Calculated properties

We ran r²SCAN+D3(BJ) on a sheet of nickel dioxide (space group P6$_3$mc) (3-layer slab) and found that its cleavage energy is 0.38 J/m^2. We ran rev-vdW-DF2 on Sn3Ge5Se8 (space group Cm) and found that its ΔE$_f$ is -0.33 eV atom⁻¹. We ran DFT (LDA) on the (100) surface of GaAl4As5 (space group I-4m2) (4.0 Å film) and found that its CBM depth below vacuum is 3.78 eV. We ran DFT-r2SCAN on AlCu$_3$Ni (space group R3m) and found that its DOS within ~0.2 eV of E$_F$ is 0.486 states/eV per atom and its maximum spin magnetic moment on a single atom is 0.300 μB.